Simulation summary

r²SCAN with HSE06 band edges run on triclinic Ag2VO2(AsO4) (P-1, no. 2), point defect Mo(V) finished: donor level (0/+1) above Ev = 1.97 eV, donor level (0/+1) below Ec = 0.94 eV
r²SCAN with HSE06 band edges run on perovskite CaHfS3, point defect Va(S), site 4c at 0.47 0.25 0.62 (remark: further charges may be stable) finished: emission linewidth at room temperature for hole capture by the +1 charge state = 0.43 eV
DD-RSH-CAM run on M-YTaO4 (C2/c), interstitial H finished: transition level (-1/+1) above Ev = 4.99 eV, transition level (-1/+1) below Ec = 1.99 eV
r²SCAN+rVV10 with HSE06 band edges run on BaSnS3 (Pnma), N on S's site, site 4c at 0.47 0.25 0.1, in the growth that favours it most (remark: further charges may be stable) finished: formation energy (charge +1, Fermi level at VBM) = 2.40 eV, formation energy (charge 0, Fermi level at VBM) = 3.21 eV, formation energy (charge -1, Fermi level at VBM) = 3.98 eV
HSE06 run on alpha-SnO (P4/nmm), Ga on Sn's site next to Na on Sn's site finished: Eb (Ga(Sn)^{•} + Na(Sn)′ ⇌ (Ga(Sn)-Na(Sn))^{×}, > 0 is attractive) = 0.35 eV, Eb (Ga(Sn)′ + Na(Sn)′ ⇌ (Ga(Sn)-Na(Sn))′′, > 0 is attractive) = -0.09 eV
r2SCAN run on tetragonal SiS2 (I-42d, no. 122), small electron polaron finished: self-trapping energy EST = 0.12 eV, level position below the CBM = 1.33 eV, energy cost of the lattice distortion = 1.21 eV, migration barrier = 0.12 eV
r2SCAN run on (100) orthorhombic LaTa3O9 surface (Pnma, no. 62), Ta2O3-terminated, with O beneath finished: energy of occupied surface states above the valence band maximum = 0.17 eV, mean in-plane tensile surface stress = 1.7 N/m
r2SCAN run on thortveitite (Sc2Si2O7) (C2/m, no. 12), point defect Va(Sc)^{×}, Sc-rich finished: formation energy of the unrelaxed defect = 16.75 eV, Δμ_tot = 3 μ_B
r²SCAN+rVV10 run on (0001) trigonal GeAsTe3 surface (P-31m, no. 162), terminated by 3 Te, with Ge beneath, from the bulk band edges finished: VBM depth below vacuum = 4.80 eV
r2SCAN run on (010) orthorhombic Ti5Ge surface (Cmmm, no. 65), Ti-terminated, with Ti and Ti beneath finished: vacuum work function = 4.06 eV
r²SCAN+rVV10 run on Ba3P2S8 (P-3m1), (10-11) surface, ending in 2 S over Ba finished: specific surface energy = 0.39 J/m2
r2SCAN run on (10-11) rhombohedral Ti6GaN surface (R-3, no. 148), terminated by half a layer of Ga, with Ti beneath finished: vacuum work function = 3.94 eV
HSE06 run on anatase TiO2 (I41/amd), F on O's site (remark: shallow levels aren't counted) finished: only thermodynamically stable charge state = 1 e
r2SCAN run on (120) monoclinic SrB2S4 surface (P21/c, no. 14), terminated by 2 S, with SrS beneath finished: energy of occupied surface states above the valence band maximum = 0.38 eV, mean in-plane tensile surface stress = 0.9 N/m
r²SCAN with HSE06 band edges run on orthorhombic Sc2Se3 (Fddd, no. 70), point defect F(Se), site 32h at 0.12 0.37 0.21 (remark: further charges may be stable) finished: donor level (0/+1) above Ev = 1.44 eV, donor level (0/+1) below Ec = 0.02 eV
r2SCAN run on (110) cubic Ge3Sb4O12 surface (I-43d, no. 220), O-terminated, with half a layer of Sb, O and Ge beneath, from the bulk band edges finished: VBM depth below vacuum = 6.71 eV
r2SCAN run on orthorhombic Y5Ge4 (Cmce, no. 64), point defect Va(Ge)^{×}, site 8d at 0.2 0 0, Ge-rich finished: formation energy of the unrelaxed defect = 2.70 eV
r2SCAN run on zircon-type ZrSiO4, point defect P(Si) finished: metastable donor level (0/+1) above Ev = 5.07 eV, metastable acceptor level (-1/0) above Ev = 4.52 eV
r²SCAN with HSE06 band edges run on ZnGa2GeN4 (I-42m), Zn vacancy, in equilibrium with the phases into which the crystal would decompose finished: defect formation energy E^f for a mid-gap Fermi level = 5.04 eV
HSE06 run on Y2O3, Zn diffusing interstitially, bixbyite, q = +2 (remark: this method missed its lab check) finished: migration barrier in all three dimensions = 0.81 eV
r²SCAN+rVV10 run on Sn2GeF8 (C2/m), (100) surface, ending in Sn over 3 F finished: unoccupied surface-state position below the conduction band edge = 0.15 eV, mean in-plane tensile surface stress = 0.5 N/m
r²SCAN with HSE06 band edges run on tetragonal Sr3GeO5 (P4/ncc, no. 130), point defect Va(Sr), site 8f at 0.06 0.94 0.25, in the growth that favours it most finished: defect formation energy E^f for a mid-gap Fermi level = 0.58 eV
r2SCAN run on (10-10) hexagonal LaAuIn surface (P-62m, no. 189), La-terminated, with Au beneath finished: outward shift δz of outer La atoms with respect to mid-slab = -0.23 angstrom
HSE06 run on rhombohedral Li4TaNb3O12 (R3, no. 146), point defect Cr(Li), site 3a at 0 0 0.5 (remark: further charges may be stable) finished: spectral width of the emission at room temperature (e⁻ capture, initial q = +3) = 0.75 eV